Calculated properties

Task: estimate the DFT (r2SCAN) result for an H atom (neighbours Zn at 1.65 Å (which has 4 O), In at 1.85 Å (4 O); nearest O at 2.57 and 2.69 Å) at an O vacancy with one H 2.4 Å away (charge 0; as H on metal; the missing O was bonded to 2 In and 1 Zn; the metals nearest to the vacant site are In at 1.8 Å, Zn at 1.8 Å, In at 2.4 Å, In at 3.1 Å and Zn at 3.7 Å) in amorphous In-Zn mixed oxide with a molar In-to-Zn ratio of 1:2 (remark: not checked against measurements; a learned potential made the glass; this form is never the stable one in HSE06).
Answer: isotropic ¹H hyperfine coupling 21.8 MHz, principal ¹H hyperfine value (smallest in size) 20.1 MHz, principal ¹H hyperfine value (middle in size) 20.3 MHz and principal ¹H hyperfine value (largest in size) 25.1 MHz

Task: estimate the DFT (r2SCAN) result for an H atom (neighbours Ga at 1.56 Å (which has 3 O), Ga at 2.06 Å (4 O); nearest O at 2.38 and 2.54 Å) at an O vacancy with one H 3.7 Å away (charge 0; as H on metal; the missing O was bonded to 3 Ga; the metals nearest to the vacant site are Ga at 1.8 Å, Ga at 1.9 Å, In at 2.7 Å, Ga at 2.9 Å and Ga at 3.8 Å) in amorphous In-Ga mixed oxide with a molar In-to-Ga ratio of 1:2 (remark: not checked against measurements; a learned potential made the glass; this form is never the stable one in HSE06).
Answer: isotropic ¹H hyperfine coupling 10.6 MHz, principal ¹H hyperfine value (smallest in size) 9.4 MHz, principal ¹H hyperfine value (middle in size) 10.2 MHz and principal ¹H hyperfine value (largest in size) 12.2 MHz